Simulation summary

| Crystal | Space group | Case | Method | Remark | Result |
|---|---|---|---|---|---|
| W2ZrMoSe8 | - | sheet | GFN1-xTB (tight binding) | - | mean in-plane stiffness (2D Young's modulus) 66.51 N/m |
| rhombohedral CdSb$_{2}$TiS$_{6}$ | R3 | neutral point defect $\mathrm{Va_{Sb}}$ (site 2 of 2), 30-atom supercell, referenced to the pure elements | LDA | doubtful: it includes the strain energy of another functional's geometry | defect formation enthalpy ΔH$_{f}$ 2.5 eV |
| ScNbInC | P63mc | (10-10) surface, 11.3 Å film | GGA-PBEsol | - | D(E) averaged from about 0.2 eV below to about 0.2 eV above E$_{F}$ 0.614 states/eV per atom |
| monoclinic Sn$_{2}$Ge$_{2}$SeTe$_{3}$ | Cm | - | GGA-PBE | doubtful: the gap is so narrow that the bands may be inverted | electron effective mass 0.20 m₀ |
| SnSi2GeO8 | P1 | neutral O vacancy (site 6 of 8), 24-atom cell | HSE06@PBE | - | calculated max. energy gap near E$_{F}$ 4.837 eV; calculated occupied-unoccupied gap 4.837 eV |
| HfZr4Se10 | R-3m | - | GFN1-xTB (tight binding) | - | D(E) averaged from about 0.4 eV below to about 0.4 eV above E$_{F}$ 1.052 states/eV per atom |
| Al2Cu | Cmcm | (010) surface, 5.8 Å film | GGA-PBEsol | - | work function Φ 4.5 eV |
| Al$_{2}$In$_{4}$Te$_{3}$Se$_{3}$ | - | two-dimensional structure | PET-MAD-S 1.6 (machine-learned potential) | - | formation energy per atom -0.6 eV per atom |